DFT results

Within r2SCAN+U, Cu3CdFeGaTa2O12 [P-1] is found to have a bulk modulus of 217 GPa.
Within PBEsol, the (010) surface of Ti2Nb6B [Cmcm] is found to have a surface energy γ of 2.17 J/m^2.